Simulation summary

CaCr2Nb2O9 in Aea2
functional: PBE+U
lattice constant a: 5.484 Å
lattice constant b: 24.37 Å
lattice constant c: 5.510 Å

InGaSe2 in R3m, no. 160, under uniaxial strain of +2.4% in the [11-20] direction
functional: PBE+D3(BJ)
lattice constant a: 3.898 Å
lattice constant c: 24.18 Å
density: 5.282 g/cm³
mean distance to the nearest neighbour: 2.569 Å
shortest distance from Ga to its first shell of neighbours: 2.513 Å
longest distance from Ga to its first shell of neighbours: 2.617 Å

beta-GaS, +1.5% isotropic strain within the (0001) plane
functional: PBE+D3(BJ)
lattice constant a: 3.644 Å
lattice constant c: 15.33 Å
density: 3.834 g/cm³
mean distance to the nearest neighbour: 2.357 Å
shortest distance from S to its first shell of neighbours: 2.357 Å
longest distance from S to its first shell of neighbours: 2.357 Å
experiment: unstrained GaS (hexagonal, P63/mmc): density = 3.75 g/cm³; unstrained GaS (hexagonal, layered, P63/mmc): a = 3.59, c = 15.49 Å

TiWGe in P-62m, no. 189, +1% isotropic strain within the (11-20) plane
functional: r²SCAN
lattice constant a: 7.061 Å
lattice constant c: 3.340 Å
density: 10.63 g/cm³
mean distance to the nearest neighbour: 2.594 Å
shortest distance from W to its first shell of neighbours: 2.498 Å
longest distance from W to its first shell of neighbours: 2.623 Å